DFT results

Compound  Symmetry  System  Theory  Remark  Calculated band gap [eV]
orthorhombic Pt3CuNi4  #25  -  AM05  -  0.00
orthorhombic ordered Hf0.75Ti0.25TaSi  #38  +2% biaxial strain in the (001) plane  DFT (LDA)  -  0.00
monoclinic Na2Se5  #12  -  hybrid DFT (HSE06)  -  1.11
tetragonal SnSi2  #139  -  DFT (LDA)  -  0.00
tetragonal DyMoO4  #141  -  DFT (r2SCAN)  -  0.00
Pb2NbIrO6  P4/mmm  P4/mmm order with 67% unlike pairs  hybrid DFT (HSE06)  -  1.33
rhombohedral PtP  #166  -4.5% biaxial strain in the (0001) plane  HSE12  -  0.00
Au3NbS2Se2  Cmm2  -  RS-DDH  -  1.33
orthorhombic Ba3HfTi2O9  #38  -  hybrid DFT (HSE06)  -  4.03
monoclinic ordered Rb1.5Na0.5AuP  #6  -  r²SCAN+D3(BJ)  -  0.98
rhombohedral Ca2MgRhO6  #148  -3.6% biaxial strain in the (0001) plane  DFT-PBEsol  not the ground state  0.00
tetragonal La4Ni8AgPtSb6  #121  -  DFT (r2SCAN)  -  0.00